DFT results

[DFT-r2SCAN] La2Pd3AuSb4 (P-4m2): Im ε_inter at ħω = 3 eV = 11, Im ε_inter at ħω = 5 eV = 8.0
[DFT-r2SCAN] Mg14SnSi (P-6m2, no. 187): mean Bader atomic volume of magnesium = 12.0 Å³, mean Bader atomic volume of tin = 53.9 Å³, mean Bader atomic volume of silicon = 47.4 Å³
[DFT-r2SCAN] Cs2YCd3F12 (R-3m, no. 166): nearest-neighbour bond length d(Cd–F) = 2.14 Å, nearest-neighbour bond length d(Y–F) = 2.17 Å, nearest-neighbour bond length d(Cs–F) = 3.26 Å
[DFT-r2SCAN] LiRa2ReO6 (Fm-3m, no. 225): mean Bader atomic volume of lithium = 3.5 Å³, mean Bader atomic volume of radium = 24.4 Å³, mean Bader atomic volume of rhenium = 8.4 Å³, mean Bader atomic volume of oxygen = 13.6 Å³
[r2SCAN+U] Mn3In2Sb3O14 (C2/m, no. 12): nearest-neighbour bond length d(Mn–O) = 1.93 Å, nearest-neighbour bond length d(Sb–O) = 1.93 Å, nearest-neighbour bond length d(In–O) = 2.16 Å
[r2SCAN+rVV10] KIrCl4 (C2/c, no. 15), 193Ir Mössbauer effect: isomer shift at Ir nuclei with respect to a metallic Ir absorber = -1.86 mm/s
[DFT-r2SCAN] CaMg2Pd (Cmcm, no. 63): nearest-neighbour bond length d(Mg–Pd) = 2.76 Å, nearest-neighbour bond length d(Ca–Pd) = 3.05 Å
[DFT-r2SCAN] Ca6Si2Bi (Immm, no. 71): cell volume per atom = 30 Å³ per atom
[DFT-r2SCAN] CoRhGe (P4/nmm, no. 129): net magnetization = 0.50 T, spin polarisation P(EF) = -42 %
[DFT-HSE06] LiNpAsO (P4/nmm): computed energy gap for one spin direction = 1.25 eV
[r2SCAN+U] LiLa4CoO8 (Cmmm, no. 65): pressure derivative of the band gap = 10.3 meV/GPa, computed dE_g/d ln V = -1.55 eV, computed derivative of the smallest direct gap with respect to ln V = -1.74 eV, logarithmic volume derivative of the magnetic moment = 0.27, bulk modulus B = 151 GPa
[DFT-r2SCAN] LaIrAl2 (R-3m): mean Bader atomic volume of lanthanum = 24.6 Å³, mean Bader atomic volume of iridium = 39.2 Å³, mean Bader atomic volume of aluminum = 11.1 Å³